Ni₃Ge [P6₃/mmc, no. 194] by r²SCAN → hyperbolic spectral bandwidth Δ(ħω) 0.00 eV, average imaginary part of the interband relative permittivity (800–2500 nm) 41
NbRh6In5 [Cmmm] by r²SCAN → per-atom electron population of the occupied Nb(4d) states 3.9, mean energy of the filled niobium 4d states measured from the Fermi level -3.54 eV, per-atom electron population of the occupied Rh(4d) states 8.4, mean energy of the filled rhodium 4d states measured from the Fermi level -2.74 eV, per-atom electron population of the occupied In(5s) states 1.0, mean energy of the filled indium 5s states measured from the Fermi level -7.05 eV
La3Rh7Ir2 [R-3m] by r²SCAN → mean atomic volume 18 Å³/atom
MgNi2H3 [Cmce] by r²SCAN → worst-axis resistivity scaling figure of merit ρ_0 × λ 23.1 ×10⁻¹⁶ Ω m²
Ga₄Nb₅ [P6₃/mcm, no. 193] by r²SCAN → perceptual lightness L* 77, CIE a* 3, colour coordinate b* 2, chroma (C*_ab) 4
Zn3(PO4)2 [P21/c] by HSE → calculated band gap 5.1 eV
Sn₂RuY [Cmcm, no. 63] by r²SCAN → DOS(E_F) 0.38 per eV per atom
C₁₁H₁₂N₂O₂ [P2₁, no. 4] by r²SCAN+rVV10 → electron density-of-states effective mass 8.0 m0, effective density of states in the conduction band at 300 K 5.7e+20 cm^-3, energy separation to the next conduction band 0.00 eV, m_h* 4.0 m0, hole density-of-states effective mass 4.8 m0, effective valence band density of states (300 K) 2.6e+20 cm^-3